| compound | symmetry | case | method | remark | result |
|---|---|---|---|---|---|
| amorphous Al2O3 with 5.4 oxygen atoms per nm² of its clean surface exchanged for chlorine at 2 Cl per O | - | 1.11 nm² cell | HSE06//r²SCAN+rVV10 | a rebuilt layer, which a real surface needn't reach; one patch of a glass that a learned potential made | E_vac(modified) − E_vac(unmodified), each relative to the potential deep in the slab 1.28 eV |
| hydrolytic scission of the Si–O bond of Si(OSiH3)2(CH3)–OSiH3, a molecular model of low-k organosilicate glass, promoted by ethylenediamine (EDA) in water | - | 3 further explicit waters, etchant at 1 mol/L, associative path | ωB97M-V/SMD//B3LYP-D4 | this method missed its lab check | gas-phase electronic term ΔE‡_gas of the Gibbs energy of activation at 25 °C -23.5 kJ/mol; continuum solvation contribution to the Gibbs energy of activation at 25 °C 16.3 kJ/mol; ΔZPE‡ at 25 °C 5.9 kJ/mol; thermal enthalpy contribution to the Gibbs free energy of activation at 25 °C -5.1 kJ/mol; −TΔS contribution to ΔG‡ at 25 °C 69.2 kJ/mol |
| cubic molybdenum | Im-3m, No. 229 | freestanding (100) thin film (t = 1.1 nm), 7 atomic layers, with 10.1 Cl atoms/nm² adsorbed in an ordered layer on the top face | r²SCAN | - | relaxed d_1,2 (top layer = 1) 1.544 angstrom; relaxed d_2,3 (top layer = 1) 1.563 angstrom; relaxed d_3,4 (top layer = 1) 1.568 angstrom |
| the reaction Ti(NH)I2* → TiNI2* + H* on N/Ti-terminated TiN(100) | - | - | harmonic transition-state theory on rev-vdW-DF2 | this method missed its lab check on barriers | log10 of the forward rate constant in s⁻¹ at 200 °C 0.5; log10 of the forward rate constant in s⁻¹ at 300 °C 2.5; log10 of the forward rate constant in s⁻¹ at 400 °C 4.0; log10 of the backward rate constant in site⁻¹ s⁻¹ at 300 °C and unit coverages 8.6 |
| a-SiO2 with 4.1 OH/nm² | - | reaction O-H* + O-Ru(C5H5)* → (O)2Ru* + CpH (later ligand exchange; following O-H* + RuCp2 → O-Ru(C5H5)* + CpH; the grafted Ru is bonded to one O and one OH of the surface), 1.45 nm² cell | RPBE//r²SCAN+rVV10 | r2SCAN+rVV10 missed its lab check on barriers; a spin crossing wasn't calculated; may be largely strain; one patch of a glass that a learned potential made | activation energy Ea 1.23 eV; backward barrier from the adsorbed products 0.27 eV; max(Ej − Ei) over all states i and later states j of the reaction path, including the desorbed state 2.95 eV |
| dissociative ionization of gaseous RuCl(CO) by electron impact to give RuCl + CO⁺ + 2 e⁻ | - | - | ωB97M-V//ωB97X-D3(BJ) | not checked against measurements; a ground state's spin is unsure | thermodynamic threshold energy at 0 K 15.75 eV |
| single H trapped at an O vacancy in amorphous Ga–Zn–O with an Ga:Zn cation ratio of 1:1 | - | mean over 3 sites with 2 Ga + 2 Zn around the site | HSE | a learned potential made the glass; not checked against measurements | reaction energy (eV/H) for vacancy filling from gaseous H2, empty q = 0, filled q = +1, Fermi level pinned at the CBM, negative = favorable 0.02 eV; reaction energy (eV/H) for vacancy filling from gaseous H2, empty q = +2, filled q = +1, Fermi level pinned at the CBM, negative = favorable -1.13 eV |
| formation of [Ti(C4H5NO4)(OH)2(H2O)] from [Ti(OH)4(H2O)2] and C4H7NO4 in aqueous solution with release of 3 H2O | - | ligand, in any protonation state: iminodiacetate | PBE0-D3(BJ)/SMD//B3LYP-D4 with no outer waters | not checked against measurements, and ωB97M-V/SMD's mean absolute error on binding constants is 8.1 log units | base-10 logarithm of the equilibrium constant at 25 °C 15.5 |